DFT (r2SCAN) run on Mg3ZnSe4 [Amm2] finished: electron band mass = 0.21 m0